Simulation summary

When an In atom (bonded to 5 O; 3.58 Å from the defect) at interstitial H (charge +1; as a hydroxyl; nearest metals Zn at 2.2 Å, Zn at 2.3 Å, Zn at 2.4 Å, Zn at 2.5 Å and Zn at 2.6 Å) in amorphous In-Zn oxide (In:Zn = 1:5) is calculated with LAK on r2SCAN geometries (remark: such values missed their lab check, which had only other elements; a learned potential made the glass), the ¹¹⁵In C_Q is 154 MHz.

When gaseous Se(SiH3)2 (name: bis(silyl)selenium) is calculated with binary-encounter-Bethe (BEB) theory on G0W0 levels//ωB97X-D3(BJ) (remark: this method missed its lab check), the peak total electron-impact ionisation cross-section is 13.8 Å².

We ran rev-vdW-DF2//r2SCAN+rVV10 on the reaction Ge2H6(g) → Ge2H5* + H* (dissociative adsorption; Ge2H5 goes to the Ge adatom and H to the Ge rest atom) at an adatom and the nearest rest atom (bare Ge and bare Ge) on adatom-reconstructed clean Ge(111)-2×2 (periodic surface cell, 1.66 nm²) (remark: not checked against measurements) and found that its adsorption energy of the reactant before it reacts (negative values mean binding) is -0.35 eV and its overall reaction energy, from the separated reactants to the product is -0.85 eV.

We ran r2SCAN on HSE06 geometries on Si on the Hf site complexed with Si on the Hf site (Si_Hf–Si_Hf) in zircon-type hafnium orthosilicate (charge +3, spin 3/2, about C1 symmetry, nucleus: O with 1 Si at 1.70 Å and 1 Hf at 2.36 Å, with the most spin) (remark: in a test radical the isotropic part was over 25% off the all-electron value) and found that its ¹⁷O isotropic hyperfine coupling constant is -30.5 MHz and its anisotropic ¹⁷O hyperfine coupling constant b (A∥ = a + 2b) is -40.5 MHz.

When the decomposition of surface-bound SiHCl3 to surface-bound SiHCl2 and Cl on Si-terminated MnP-type RhSi(011) (b < a < c) bearing a F precoverage of 10.1 per nm² (cell cross-section 1.58 nm^2) is calculated with r2SCAN+rVV10//rev-vdW-DF2 (remark: the same calculation in rev-vdW-DF2 missed its lab check on clean surfaces' barriers; the layer has a lower arrangement that the search missed; the surface itself rearranges; counts from the reactant's rearranged layer; the top may be too high, as its layer is in a higher form than the reactant's; may include a further rebuilding of the surface), the transition-state energy relative to the gas-phase reactant is 1.43 eV.

We ran r2SCAN+rVV10 on the reaction O-H* + SiCl4 → O-SiCl3* + HCl (first ligand exchange) on α-Al2O3(0001) after chlorination, with 5.1 terminal Cl/nm² and 5.1 bridging OH/nm² (slab area 1.37 nm² per cell) and found that its ΔE_ZPE for the forward barrier from the adsorbed state is 0.00 eV, its ΔZPE‡ relative to the separated reactants is 0.01 eV, its ZPE correction to the pre-reaction adsorption energy is 0.01 eV and its vibrational zero-point energy of the separated products relative to the separated reactants is -0.13 eV.

We ran r2SCAN+rVV10//rev-vdW-DF2 on EtCpH adsorbed on Al/Ru-terminated RuAl(110) (EtCpH: 1-ethylcyclopentadiene) (remark: the same calculation in rev-vdW-DF2 missed its lab check on binding energies; the slab's lower magnetic state isn't used) and found that its Gibbs free energy change on adsorption (harmonic) at 200 °C and 10 Pa is -0.94 eV, its Gibbs free energy change on adsorption (harmonic) at 300 °C and 10 Pa is -0.64 eV and its Gibbs free energy change on adsorption (harmonic) at 400 °C and 10 Pa is -0.35 eV.

When an O atom (bonded to 4 In; 3.40 Å from the defect) at an O vacancy holding one H (charge +1; as H on metal; the missing O was bonded to 4 In; nearest metals In at 2.3 Å, In at 2.4 Å, In at 2.5 Å, In at 2.5 Å and In at 3.0 Å) in In2O3 in the amorphous state is calculated with HSE06 on r2SCAN geometries (remark: such values missed their lab check; a learned potential made the glass), the ¹⁷O quadrupolar coupling constant C_Q is -1.20 MHz.